Simulation summary

MgSn$_3$Zn$_2$O$_6$ (space group Cm), neutral Sn vacancy (V$_{Sn}$) (site 3 of 3), calculated in a cell of 24 atoms by PBEsol+D3 => calculated widest gap near the Fermi level 1.384 eV, calculated gap between filled and empty levels 0.365 eV
ScRu$_2$Bi(110) slab (space group Fm$\bar{3}$m), 9.1 Å thin film by rev-vdW-DF2 => work function 4.2 eV
IrTe$_5$ (space group C2/m) by LDA => calculated band gap 0.0 eV
Mg$_4$NiCu(101) slab (space group P4/mcc), 6.0 Å thin film by HSE06 => density of states within about 0.2 eV of the Fermi level 0.398 states/eV per atom
Cu$_{21}$Si$_2$Ge (space group Immm) by vdW-DF2 => density of states within about 0.4 eV of the Fermi level 0.272 states/eV per atom
NaCaLaF$_6$ (space group P3), neutral F vacancy (V$_{F}$) (next to 1 Ca, 8 F, 2 La and 1 Na), 27-atom cell, chemical potentials of the pure elements by HSE06 => formation energy 6.7 eV
Pd$_2$Ag$_5$ (space group C2/m), neutral Ag vacancy (V$_{Ag}$) (site 3 of 3), calculated in a cell of 28 atoms by MS1 => density of states within about 0.4 eV of the Fermi level 0.290 states/eV per atom
V$_7$Fe$_6$(10$\bar{1}$1) slab (space group R$\bar{3}$m), 4.0 Å thin film by PBEsol+SOC (remark: doubtful) => magnetic moment 1.0 μB/atom